First-principles data

cubic Cs2 H6 K1 Ru1 (Fm-3m, no. 225) was studied in MACE-MPA-0 (machine-learned potential) (remark: without LO-TO splitting), where its highest optical phonon frequency at Γ equals 1763 cm-1.